Simulation summary

the study of a defect (r2SCAN+rVV10, against HSE06's band edges) run on diindium pentatelluride(I), Alᵢ center finished: E_form (mid-gap Fermi level, growth conditions favoring the defect) = 1.85 eV, interstitial formation energy at mid-gap (elemental reference) = 0.56 eV
the study of a defect (r2SCAN, against HSE06's band edges) run on RhBO3 (R-3c), interstitial Cu finished: E_form (mid-gap Fermi level, growth conditions favoring the defect) = 4.77 eV, mid-gap formation enthalpy ΔHf of the Cu interstitial (Δμ_Cu = 0 relative to the element) = 4.64 eV